Calculated properties

With rev-vdW-DF2, we obtain for the band of the Si-O stretch of OH bonded to Si (the 3rd highest in wavenumber of 3 such; one mode per cell) at the reacting site before the step O-H* + O-SiMe2(NMe2)* → (O)2SiMe2* + HNMe2 (earlier: SiMe2(NMe2)2 binds at O-H and loses NMe2 as HNMe2) on amorphous SiO2 with a surface OH density of 4.1 nm⁻² (supercell cross-section 1.5 nm²) (remark: one small patch, and a learned potential made the glass) an avg. bond length (stretching bonds) of 1.643 Å.
With r2SCAN+rVV10, we obtain for the band of the Si-N stretch of NH2 bonded to Si (the higher in wavenumber of 2 such; 2 modes per cell) at the reacting site after the step N-H* + Hf(NEtMe)4 → N-Hf(NEtMe)3* + HNEtMe on (0001) surface of β-Si3N4 bearing 6.0 NH2 and 6.0 NH per square nanometer (supercell cross-section 1.5 nm²) (remark: the product may have lower forms) an avg. bond length (stretching bonds) of 1.716 Å, a Cartesian harmonic force constant k coupling the two atoms along their bond of 21.3 eV/Å² and a proportion of the band due to the named motion of 72 %.
Calculations on the band of the antisymmetric Si-C stretch of C bonded to four Si (mixed with the rock of SiH3 bonded to C; one mode per cell) at the reacting site after the step SiH4(g) → SiH3* + H* (at the two atoms of one dimer (bare Si and bare C)) on bare Si(001) slab with the (2×1) reconstruction (supercell cross-section 2.4 nm²) with r2SCAN+rVV10 (remark: the structure has an imaginary mode, so may not be a minimum; the product may have lower forms) yield an avg. bond length (stretching bonds) of 1.947 Å, a Cartesian harmonic force constant k coupling the two atoms along their bond of 7.9 eV/Å² and a proportion of the band due to the named motion of 46 %.
With PBEsol, we obtain for the band of the O-H stretch of hydrogen-bonded OH bonded to two Hf (the highest in wavenumber of 3 such; one mode per cell) at the reacting site after the step O-H* + TaCl5 → O-TaCl4* + HCl on hydroxylated (-111) face of monoclinic-phase HfO2 with singly coordinated OH at 2.3 nm⁻² and bridging OH at 2.3 nm⁻² (supercell cross-section 1.3 nm²) (remark: the product may have lower forms) an avg. bond length (stretching bonds) of 0.998 Å.
Calculations on the band of the C-H stretch of CH3 bonded to N (the higher in wavenumber of 2 such; one mode per cell) at the reacting site after the step SiMe3(NMe2) → SiMe3* + NMe2* on Ru(0001), with a quarter layer of O in hcp hollows (2×2) (1.0 nm² cell) with rev-vdW-DF2 (remark: the product may have lower forms) yield an avg. bond length (stretching bonds) of 1.107 Å.